We ran binary-encounter-Bethe (BEB) theory on Hartree-Fock orbitals with an ωB97M-V threshold on gaseous TaCl4(OSiMe3) (name: tetrachloro(trimethylsiloxo)tantalum) (remark: not checked against measurements; Hartree-Fock's electronic state may differ from DFT's) and found that its σ_max (total electron-impact ionization) is 27.6 Å² and its electron energy at the peak of the ionisation cross section is 75 eV. We ran binary-encounter-Bethe (BEB) theory on Hartree-Fock orbitals with an ωB97M-V threshold on gaseous BMe(OiPr) (name: isopropoxo(methyl)boron) (remark: not checked against measurements) and found that its σ_max (total electron-impact ionization) is 14.0 Å² and its electron energy at the peak of the ionisation cross section is 78 eV. We ran binary-encounter-Bethe (BEB) theory on Hartree-Fock orbitals with an ωB97M-V threshold on gaseous MoClI (name: chloroiodomolybdenum) (remark: not checked against measurements; Hartree-Fock's electronic state may differ from DFT's) and found that its σ_max (total electron-impact ionization) is 13.1 Å² and its electron energy at the peak of the ionisation cross section is 62 eV. We ran binary-encounter-Bethe (BEB) theory on Hartree-Fock orbitals with an ωB97M-V threshold on gaseous WBr (name: tungsten monobromide) (remark: not checked against measurements; its ionization threshold is unsure; Hartree-Fock's electronic state may differ from DFT's) and found that its σ_max (total electron-impact ionization) is 10.3 Å² and its electron energy at the peak of the ionisation cross section is 58 eV. When gaseous SeHCl (name: chlorohydridoselenium) is calculated with binary-encounter-Bethe (BEB) theory on Hartree-Fock orbitals with an ωB97M-V threshold (remark: not checked against measurements), the σ_max (total electron-impact ionization) is 7.69 Å² and the electron energy at the peak of the ionisation cross section is 64 eV. When gaseous ScOF (name: fluorooxoscandium) is calculated with binary-encounter-Bethe (BEB) theory on Hartree-Fock orbitals with an ωB97M-V threshold (remark: not checked against measurements; Hartree-Fock's electronic state may differ from DFT's), the σ_max (total electron-impact ionization) is 6.57 Å² and the electron energy at the peak of the ionisation cross section is 92 eV. When gaseous LaOBr (name: bromooxolanthanum) is calculated with binary-encounter-Bethe (BEB) theory on Hartree-Fock orbitals with an ωB97M-V threshold (remark: not checked against measurements; Hartree-Fock's electronic state may differ from DFT's), the σ_max (total electron-impact ionization) is 11.5 Å² and the electron energy at the peak of the ionisation cross section is 68 eV. When gaseous SnCl3(O2CH) (name: trichloro(formato)tin) is calculated with binary-encounter-Bethe (BEB) theory on Hartree-Fock orbitals with an ωB97M-V threshold (remark: not checked against measurements), the σ_max (total electron-impact ionization) is 15.6 Å² and the electron energy at the peak of the ionisation cross section is 78 eV. When gaseous TiCpH (name: (cyclopentadienyl)hydridotitanium) is calculated with binary-encounter-Bethe (BEB) theory on Hartree-Fock orbitals with an ωB97M-V threshold (remark: not checked against measurements; Hartree-Fock's electronic state may differ from DFT's), the σ_max (total electron-impact ionization) is 14.9 Å² and the electron energy at the peak of the ionisation cross section is 72 eV. When gaseous Si(OMe)4 (name: tetramethoxysilane) is calculated with binary-encounter-Bethe (BEB) theory on Hartree-Fock orbitals with an ωB97M-V threshold (remark: not checked against measurements), the σ_max (total electron-impact ionization) is 19.1 Å² and the electron energy at the peak of the ionisation cross section is 86 eV. We ran binary-encounter-Bethe (BEB) theory on Hartree-Fock orbitals with an ωB97M-V threshold on gaseous Pt(CO)2(NCMe) (name: (acetonitrile)dicarbonylplatinum) (remark: not checked against measurements; Hartree-Fock's electronic state may differ from DFT's) and found that its σ_max (total electron-impact ionization) is 18.0 Å² and its electron energy at the peak of the ionisation cross section is 82 eV. When gaseous Zr(MeCp)2Me (name: methylbis(methylcyclopentadienyl)zirconium) is calculated with binary-encounter-Bethe (BEB) theory on Hartree-Fock orbitals with an ωB97M-V threshold (remark: not checked against measurements; Hartree-Fock's electronic state may differ from DFT's), the σ_max (total electron-impact ionization) is 35.1 Å² and the electron energy at the peak of the ionisation cross section is 72 eV. We ran binary-encounter-Bethe (BEB) theory on Hartree-Fock orbitals with an ωB97M-V threshold on gaseous TaMeCl (name: chloro(methyl)tantalum) (remark: not checked against measurements; Hartree-Fock's electronic state may differ from DFT's; a ground state's spin is unsure) and found that its σ_max (total electron-impact ionization) is 11.7 Å² and its electron energy at the peak of the ionisation cross section is 66 eV. We ran binary-encounter-Bethe (BEB) theory on Hartree-Fock orbitals with an ωB97M-V threshold on gaseous TiF4(CO) (name: carbonyltetrafluorotitanium) (remark: not checked against measurements; its ionization threshold is unsure; Hartree-Fock's electronic state may differ from DFT's) and found that its σ_max (total electron-impact ionization) is 8.65 Å² and its electron energy at the peak of the ionisation cross section is 121 eV. When gaseous WOCl (name: chlorooxotungsten) is calculated with binary-encounter-Bethe (BEB) theory on Hartree-Fock orbitals with an ωB97M-V threshold (remark: not checked against measurements; Hartree-Fock's electronic state may differ from DFT's), the σ_max (total electron-impact ionization) is 8.75 Å² and the electron energy at the peak of the ionisation cross section is 77 eV. When gaseous CuEt (name: ethylcopper) is calculated with binary-encounter-Bethe (BEB) theory on Hartree-Fock orbitals with an ωB97M-V threshold (remark: not checked against measurements; Hartree-Fock's electronic state may differ from DFT's), the σ_max (total electron-impact ionization) is 8.73 Å² and the electron energy at the peak of the ionisation cross section is 89 eV. We ran binary-encounter-Bethe (BEB) theory on Hartree-Fock orbitals with an ωB97M-V threshold on gaseous RhH(PF3)3 (name: hydridotris(trifluorophosphine)rhodium) (remark: not checked against measurements; Hartree-Fock's electronic state may differ from DFT's) and found that its σ_max (total electron-impact ionization) is 19.8 Å² and its electron energy at the peak of the ionisation cross section is 108 eV. We ran binary-encounter-Bethe (BEB) theory on Hartree-Fock orbitals with an ωB97M-V threshold on gaseous MoCpH(CO)3 (name: tricarbonyl(cyclopentadienyl)hydridomolybdenum) (remark: not checked against measurements; Hartree-Fock's electronic state may differ from DFT's) and found that its σ_max (total electron-impact ionization) is 23.0 Å² and its electron energy at the peak of the ionisation cross section is 82 eV. We ran binary-encounter-Bethe (BEB) theory on Hartree-Fock orbitals with an ωB97M-V threshold on gaseous Ge(SiMe3)Cl3 (name: trichloro(trimethylsilyl)germane) (remark: not checked against measurements) and found that its σ_max (total electron-impact ionization) is 23.3 Å² and its electron energy at the peak of the ionisation cross section is 70 eV. We ran binary-encounter-Bethe (BEB) theory on Hartree-Fock orbitals with an ωB97M-V threshold on gaseous PS (name: phosphorus monosulfide) (remark: not checked against measurements) and found that its σ_max (total electron-impact ionization) is 7.27 Å² and its electron energy at the peak of the ionisation cross section is 58 eV. We ran binary-encounter-Bethe (BEB) theory on Hartree-Fock orbitals with an ωB97M-V threshold on gaseous GeF4(py) (name: tetrafluoro(pyridine)germanium) (remark: not checked against measurements) and found that its σ_max (total electron-impact ionization) is 16.3 Å² and its electron energy at the peak of the ionisation cross section is 98 eV. We ran binary-encounter-Bethe (BEB) theory on Hartree-Fock orbitals with an ωB97M-V threshold on gaseous VOBr (name: bromooxovanadium) (remark: not checked against measurements; Hartree-Fock's electronic state may differ from DFT's) and found that its σ_max (total electron-impact ionization) is 8.61 Å² and its electron energy at the peak of the ionisation cross section is 73 eV. When gaseous SiMe2(OSiH3) (name: dimethyl(siloxo)silicon) is calculated with binary-encounter-Bethe (BEB) theory on Hartree-Fock orbitals with an ωB97M-V threshold (remark: not checked against measurements), the σ_max (total electron-impact ionization) is 14.2 Å² and the electron energy at the peak of the ionisation cross section is 71 eV. We ran binary-encounter-Bethe (BEB) theory on Hartree-Fock orbitals with an ωB97M-V threshold on gaseous c-C4H8 (name: cyclobutane) and found that its σ_max (total electron-impact ionization) is 10.5 Å².